Calculated properties

r2SCAN predicts that a neutral missing O atom (VO) in Ga4SnO8 (C2/m, no. 12) (site 4i at 0.1 0 0.68, O-rich) has a unrelaxed formation energy of 5.11 eV and a change of net moment of 0.0 μB.
r2SCAN with HSE06 band edges predicts that Se on As's site in MgAs2 (I4122) has a transition level above valence band (+1/0) of 1.24 eV, a transition level below conduction band (+1/0) of 0.25 eV, a transition level above valence band (0/-1) of 1.40 eV and a transition level below conduction band (0/-1) of 0.09 eV.
r2SCAN with HSE06 band edges predicts that a missing Y atom (VY) in La2YRhO6 (P21/c, no. 14) (in the growth that favours it most) (remark: further charges may be stable) has a formation energy with Fermi level at valence band top (charge -2) of 2.91 eV and a formation energy with Fermi level at valence band top (charge -3) of 3.90 eV.
r2SCAN gives a (110)-oriented TmCr4Al8 surface (I4/mmm, no. 139) (terminated by 2 Cr, with 2 Al beneath and, on the other side, terminated by 2 Al, with 2 Al and TmCr2 beneath) a mean surface energy of 1.77 J/m² and a mean tensile surface stress averaged over directions of 1.3 N/m.